Simulation summary

Q: What does ωB97X-D3(BJ) give for the gas-phase protolysis Pt(CH3)2(cod) + CH3CH2OH → Pt(CH3CH2O)(CH3)(cod) + CH4 (cod: 1,5-cyclooctadiene)?
A: The new Pt–O bond length in the first product is 1.97 angstrom, the MBO(Pt–O) for the new bond in the first product is 0.70, the partial atomic charge (Hirshfeld) on Pt in product 1 is 0.44 e, the newly formed H–C bond distance in product 2 is 1.10 angstrom and the second-product Mayer bond order for the newly created H–C bond is 1.00.

Task: estimate the ωB97X-D3(BJ) result for the gas-phase ligand exchange Pt(acac)2 + SiCl4 → Pt(acac)Cl + SiCl3OC(CH3)(CHC(CH3)(O)) (acac: acetylacetonate).
Answer: Pt–O interatomic distance for the bond that reacts in the first reactant 1.99 angstrom, BO_Mayer(Pt–O) of the reacting bond in reactant 1 1.21, Hirshfeld charge of Pt in the first reactant 0.34 e, Si–Cl bond length (reacting bond, second reactant) 2.02 angstrom, BO_Mayer(Si–Cl) of the reacting bond in reactant 2 1.25 and Hirshfeld charge on Si in the second reactant 0.34 e